First-principles data

PBE0-D3(BJ)/SMD//B3LYP-D4 gives SiF3–CH3 + H3O⁺(aq) (Si–C acid hydrolysis, low-k OSG cluster model) (2 additional explicit water molecules, 1 M etchant, associative mechanism) (remark: this method missed its lab check; probably too high, as the hydronium must stay beside the bond) a ΔG(separated reactants → reactant complex) at 25 °C of 34.4 kJ mol⁻¹, a Gibbs free energy of the intermediate (adduct) relative to the separated reactants at 25 °C of 70.6 kJ mol⁻¹, a Gibbs energy of the second transition state relative to the separated reactants (Si-O forms, Si-C breaks and 2 H transfers, 25 °C) of 181.2 kJ/mol and a Gibbs free energy change from the separated reactants to the product complex at 25 °C of -16.3 kJ mol⁻¹. PBE0-D3(BJ)/SMD//B3LYP-D4 predicts that aqueous-phase rupture of the Si–O linkage by the OH⁻ ion in zirconium silicate modeled as the cluster Si(OH)3-OZr(OH)3 (3 additional explicit water molecules, 1 M etchant, associative mechanism) (remark: this method missed its lab check; includes the metal's uptake of water; the metal may hold too few waters; forms with a further bridge, which can be much lower, were left out) has a ΔG(separated reactants → reactant complex) at 25 °C of -58.6 kJ mol⁻¹, a first transition-state free energy referenced to the reactants at infinite separation (silicon–oxygen bond formation, 25 °C) of 24.5 kJ mol⁻¹, a Gibbs free energy of the first intermediate (adduct) relative to the separated reactants at 25 °C of 14.7 kJ mol⁻¹, a Gibbs energy ΔG of the 2nd intermediate (addition complex) relative to the infinitely separated reactants at 25 °C of -9.0 kJ mol⁻¹, a ΔG(TS3, Si–O cleavage) vs. separated reactants at 25 °C of 5.3 kJ mol⁻¹ and a Gibbs free energy change from the separated reactants to the product complex at 25 °C of -39.3 kJ mol⁻¹. LC-ωPBE-D3(BJ)/SMD//B3LYP-D4 gives the aqueous-phase attack of the OH⁻ ion that cleaves the Si–N bond of Si(NH2)3-NHSiF3 (a cluster representing silicon nitride) (3 additional explicit water molecules, 1 M etchant, associative mechanism) (remark: this method missed its lab check) a ΔG(separated reactants → reactant complex) at 25 °C of 19.8 kJ mol⁻¹, a Gibbs free energy of the first transition state (Si-O bond formation and H transfer) relative to the separated reactants at 25 °C of 73.2 kJ mol⁻¹, a Gibbs free energy of the intermediate (adduct) relative to the separated reactants at 25 °C of 35.6 kJ mol⁻¹, a free energy of the second transition state (Si–N bond breaking) relative to the isolated reactants at 25 °C of 60.7 kJ mol⁻¹ and a Gibbs free energy change from the separated reactants to the product complex at 25 °C of -10.6 kJ mol⁻¹. ωB97M-V/C-PCM//B3LYP-D4 gives HO2⁻-induced In–O scission in In(OH)2(H2O)-OIn(OH)2(H2O) (a cluster mimicking In2O3) in aqueous medium via a pathway that preserves the reagent's O–O bond (3 additional explicit waters, etchant concentration 1 mol/L, via initial coordination of the entering group to the metal) (remark: this method missed its lab check; includes the metal's uptake of water; the metal may hold too few waters; forms with a further bridge, which can be much lower, were left out) a ΔG(separated reactants → reactant complex) at 25 °C of -94.7 kJ mol⁻¹, a free-energy difference at 25 °C (first intermediate, with the bond intact and a non-water entering group attached to the metal, minus separated reactants) of -94.6 kJ mol⁻¹, a ΔG(TS2, 2 H transfers) vs. separated reactants at 25 °C of -86.3 kJ mol⁻¹, a ΔG of the second intermediate vs. separated reactants (bond intact, new ligand other than H2O on the metal, 25 °C) of -104.6 kJ mol⁻¹, a ΔG(TS3, In–O cleavage) vs. separated reactants at 25 °C of -58.5 kJ mol⁻¹ and a Gibbs free energy change from the separated reactants to the product complex at 25 °C of -64.7 kJ mol⁻¹.